{"compound": "monoclinic Mn2SCl2", "space_group": "C2/m", "method": "r²SCAN", "highest spin magnetic moment among all atomic sites [μB]": 4.464}
{"compound": "tetragonal ordered LaP0.5As0.5", "space_group": "P4/mmm", "system": "P_i^{0}, 32-atom cell", "method": "vdW-DF2", "density of states within about 0.4 eV of the Fermi energy [states/eV per atom]": 0.197}
{"compound": "(001)-oriented tetragonal PtCo2 surface", "space_group": "I41/amd", "system": "5.5 Å film", "method": "PET-OMat-S (machine-learned potential)", "surface energy σ [J/m2]": 1.98}
{"compound": "MgAuZn2", "space_group": "I4/mmm", "method": "r²SCAN", "computed band gap [eV]": 0.00}
{"compound": "trigonal RhKTe2", "space_group": "P-3m1", "system": "Co_Rh, 1 in 9", "method": "MACE-MPA-0 (machine-learned potential)", "substitution energy E_sub [eV]": 0.96}
{"compound": "(100)-oriented tetragonal Rb2Cs2OAt2 surface", "space_group": "I4/mmm", "system": "11.3 Å film", "method": "GGA-PBEsol", "surface energy σ [J/m2]": 0.15}
{"compound": "hexagonal CuCaAs", "space_group": "P-62m", "method": "GGA-PBEsol", "wavenumber of the lowest-lying optical phonon at the Brillouin zone centre (negative if imaginary) [1/cm]": 94.36}
{"compound": "monoclinic ordered Zn0.5Hg0.5Se", "space_group": "Cm", "method": "Stillinger-Weber (force field)", "isotropic shear modulus μ (Hill approximation) [GPa]": 22.44, "E_Hill [GPa]": 59.70, "largest normal-mode wavenumber at the simulation cell's Brillouin-zone center [1/cm]": 313.2, "mixing enthalpy with respect to P63mc ZnSe and P63mc HgSe [meV per atom]": 15.82, "Poisson's ratio (Hill)": 0.330, "aggregate compressional wave velocity V_P [km s⁻¹]": 3.567}
{"compound": "trigonal BiSeBr", "space_group": "P3m1", "system": "two-dimensional (2D) nanosheet, 2 layers", "method": "r2SCAN+D3(BJ)", "cleaving energy [J/m2]": 0.26}
{"compound": "tetragonal B4P2AsSb", "space_group": "P-4m2", "method": "HSE", "computed width of the largest electronic gap close to E_F [eV]": 1.366, "computed energy gap between occupied and unoccupied states [eV]": 1.366}
{"compound": "monoclinic Hf2PSe2", "space_group": "C2/m", "method": "OFR2", "density of states within about 0.4 eV of the Fermi energy [states/eV per atom]": 0.280}
{"compound": "tetragonal In2Pd9Y", "space_group": "P4/mmm", "system": "Vac_Pd^{0} (site 2 of 4), 24-atom cell, from the pure elements", "method": "PET-OMat-S (machine-learned potential)", "E_form [eV]": 1.04}
{"compound": "(100)-oriented tetragonal AgCaSr surface", "space_group": "I4mm", "system": "5.7 Å film", "method": "EV93", "work function [eV]": 2.77}
{"compound": "orthorhombic ordered WMo2Al0.5Ga0.5", "space_group": "Pmmm", "method": "HSE", "density of states within about 0.4 eV of the Fermi energy [states/eV per atom]": 0.360, "isotropic shear modulus μ (Hill approximation) [GPa]": 141.1, "E_Hill [GPa]": 358.5, "largest normal-mode wavenumber at the simulation cell's Brillouin-zone center [1/cm]": 361.6, "mixing enthalpy with respect to P42/mmc WMo2Al and P42/mmc WMo2Ga [meV per atom]": -0.631, "Poisson's ratio (Hill)": 0.271}
{"compound": "monoclinic Nb2Lu5LaO14", "space_group": "C2/m", "method": "GGA-PBEsol", "hole effective mass m_h* harmonically averaged over directions [m₀]": 2.259}
{"compound": "tetragonal LaRbSiC4N8", "space_group": "I-4", "system": "Vac_N^{0} (2-fold site), 30-atom cell", "method": "DFT-LDA", "M_tot per cell [μB]": 1, "highest spin magnetic moment among all atomic sites [μB]": 0.578}
{"compound": "W2S2SeTe", "space_group": "Cm", "system": "sheet, 2 layers", "method": "MS-B86bl", "remark": "doubtful", "ionization energy [eV]": 5.74}
{"compound": "trigonal Zr3Sc2N4", "space_group": "P-3m1", "method": "MACE-MPA-0 (machine-learned potential)", "E_f [eV/atom]": -1.67}
{"compound": "(110)-oriented tetragonal GaAu3Mg4 surface", "space_group": "P4/mmm", "system": "6.9 Å film", "method": "r2SCAN+SOC", "remark": "doubtful: it includes the strain energy of another functional's geometry", "surface energy σ [J/m2]": 0.84}
{"compound": "Ta2CN", "space_group": "P-6m2", "system": "(11-20) surface, 7.4 Å film", "method": "r²SCAN", "density of states within about 0.2 eV of the Fermi energy [states/eV per atom]": 0.502}
{"compound": "(010)-oriented orthorhombic WSi2C3 surface", "space_group": "Imm2", "system": "19.1 Å film", "method": "GGA-PBEsol", "work function [eV]": 5.29}
{"compound": "triclinic ordered Ba2InTe2.5Se1.5", "space_group": "P1", "method": "GGA-PBEsol", "density of states within about 0.4 eV of the Fermi energy [states/eV per atom]": 0.095}
{"compound": "Ta4Ni5Sn5", "space_group": "I-4", "system": "neutral Ar interstitial, 28-atom cell, from the pure elements", "method": "vdW-DF3-opt2", "remark": "doubtful: it includes the strain energy of another functional's geometry", "E_form [eV]": 3.75}
{"compound": "tetragonal Al3ZrHf12", "space_group": "P4/mmm", "system": "Al_Hf^{0} (site 2 of 5), 32-atom cell", "method": "rMS-RPBEl", "density of states within about 0.4 eV of the Fermi energy [states/eV per atom]": 0.981}